Computed values

Calculations on CH3N* → CH3* + N* on TiN(100) (N/Ti-terminated) with harmonic transition-state theory on r2SCAN+rVV10//rev-vdW-DF2 (remark: the same calculation in rev-vdW-DF2 missed its lab check on barriers) yield a log₁₀ of the forward rate constant k_f (s⁻¹) at 200 °C of -17.1, a log₁₀ of the forward rate constant k_f (s⁻¹) at 300 °C of -12.0, a log₁₀ of the forward rate constant k_f (s⁻¹) at 400 °C of -8.4 and a 300 °C reverse rate constant per site at unit coverages, log10(k/s⁻¹) of -2.5.
With B2GP-PLYP-D3(BJ)//ωB97X-D3(BJ), we obtain for the dissociation of gaseous C5F10O into (CF3)2CFCO and CF3 (parent molecule: perfluoro(3-methyl-2-butanone)) (remark: not checked against measurements) a bond dissociation energy D_0 of 3.32 eV.
With HSE06 (partly with r2SCAN force constants) + T-matrix and Boltzmann transport, we obtain for the Ta_i defect in wurtzite aluminum nitride (P6_3mc, hexagonal) (direction-averaged, q = +5, n_def = 1e20 cm⁻³, carrier-phonon scattering not included) (remark: the same calculation in r2SCAN missed its lab check on dopants that give free carriers; the defect's scattering is probably a little low) a lattice thermal conductivity at room temperature with a boundary scattering length of 20 nm of 19.8 W/m·K, a lattice thermal conductivity at room temperature with a boundary scattering length of 100 nm of 32.5 W/m·K and a lattice thermal conductivity at room temperature with a boundary scattering length of 1000 nm of 45.2 W/m·K.
With ωB97M-V//ωB97X-D3(BJ), we obtain for the gas-phase dissociation ZrCl(OEt)⁻ → ZrCl⁻ + OEt (remark: not checked against measurements; a structure keeps a stray imaginary mode) a 0 K dissociation energy of 5.15 eV.
With RPBE//r2SCAN+rVV10, we obtain for the reaction N-H* + N-SiH3* → (N)2SiH2* + H2 (later ligand exchange; following N-H* + SiH3(NiPr2) → N-SiH3* + HNiPr2; the grafted Si is bonded to one NH of the surface) on β-Si3N4(0001) bearing 6.0 NH2 groups and 6.0 NH groups per nm² (1.50 nm² simulation cell) (remark: not checked against measurements) an E_rxn to fully separated products of 0.23 eV, a reaction energy ΔE before by-product desorption, products adsorbed of 0.26 eV and an E_des of the gaseous product of -0.02 eV.
With HSE06, we obtain for O_i defect in amorphous In-Ga-Zn oxide, cation ratio In:Ga:Zn = 1:1:2 (at a site where it rests at charge 0 as a peroxide ion, with O bonded to Zn at 1.98 Å, In at 2.30 Å, In at 2.33 Å, and O bonded to Zn at 2.05 Å, Zn at 2.30 Å) (remark: a learned potential made the glass; not checked against measurements, and a related check on crystals missed; a single hole may be bound too weakly; one site in one model) a (0/−1) charge transition level below the CBM of 1.09 eV, a (−1/−2) charge transition level below the CBM of 1.58 eV, a (0/−1) charge transition level above the VBM of 1.34 eV and a (−1/−2) charge transition level above the VBM of 0.85 eV.
With DD-r2SCAN, we obtain for the N_O-Vac_Y associate in cubic yttria (Ia-3, cubic) (charge-state-specific ground-state geometry) (remark: not checked against measurements) a lowest principal value of the elastic dipole tensor for q = +2, E_F = E_VBM (positive = expansive) of -0.8 eV, a P_2 (principal elastic dipole components ordered P_1 ≤ P_2 ≤ P_3, positive = expansive), q = +2, E_F = E_VBM of 3.4 eV and a P_1 in the +2 charge state for E_F = E_v (elastic dipole principal values ordered P_1 ≥ P_2 ≥ P_3, positive for dilatation of the crystal) of 6.0 eV.
Calculations on off-center substitutional F at the Al site in Al1 Mo3 (Pm-3n, cubic) with r2SCAN yield a ΔV_rel, 216-site supercell of 0.0 Å^3, a minimum interatomic distance between the defect atom and Mo of 2.14 Å, a Δr(F), displacement of the defect atom from the site centre of 0.91 Å and a net atomic charge of the F defect atom from Bader analysis of -0.78 e.
Calculations on the initial uptake of MoCl5 with no inhibitor on pristine W(110) compared with an amorphous Si3N4 surface carrying 4.3 NH2 and 4.3 NH groups per nm² (gas-phase precursor at a pressure of 10 Pa) with transition-state theory on r2SCAN+rVV10 (no better than guessing on published processes) (remark: this method missed its lab check on sticking probabilities; first steps on ideal surfaces, not a film's selectivity; one patch of a glass that a learned potential made; the slab has a lower form; this approach missed its lab check on selectivity; uptake on Si3N4 may be too high; uptake on W(110) may be too high) yield a log10[uptake rate on W(110) / uptake rate on Si3N4] at 250 °C of 0.0, a log10[uptake rate on W(110) / uptake rate on Si3N4] at 400 °C of 0.1 and a log10[uptake rate on W(110) / uptake rate on Si3N4] at 550 °C of 0.5.
With r2SCAN, we obtain for a Ga atom (bonded to 4 O; 3.70 Å from the defect) at interstitial H (charge -1; as H on metal; nearest metals Zn at 1.6 Å, Zn at 1.7 Å, Zn at 2.5 Å, Zn at 2.9 Å and Zn at 3.1 Å) in underdense amorphous InGaZnO4 of density 5.53 g/cm³ (remark: not checked against measurements; a learned potential made the glass; usually not the lowest form at this charge; includes a lasting rearrangement of the glass; without the cell's charged background, about 0.2 eV higher per unit of positive charge; with the core hole its sign may differ) a Ga 1s binding energy shift in the initial-state approximation, relative to the Ga mean in the pristine film of 0.12 eV and an initial-state ΔBE(Ga 1s) vs. the same atom without the defect of 0.02 eV.
Calculations on the reaction MoOCl4 → MoOCl3* + Cl* at a full inhibitor layer of acetylacetone (enol) (bound by Hacac → C5H7O2* + ½ H2; 3.3 per nm²) on bare Mo(110) (1.54 nm² cell) with rev-vdW-DF2//r2SCAN+rVV10 (remark: not checked against measurements; a product has no bond to the surface, and might desorb) yield an E(adsorbed products) − E(separated reactants) of -1.33 eV.
Calculations on CH2OH(a) → HCHO(a) + H(a) on the Ni(111) facet with harmonic transition-state theory on rev-vdW-DF2 (remark: this method missed its lab check on barriers) yield a log₁₀ of the forward rate constant k_f (s⁻¹) at 200 °C of 8.0, a log₁₀ of the forward rate constant k_f (s⁻¹) at 300 °C of 9.0, a log₁₀ of the forward rate constant k_f (s⁻¹) at 400 °C of 9.6 and a 300 °C reverse rate constant per site at unit coverages, log10(k/s⁻¹) of 4.9.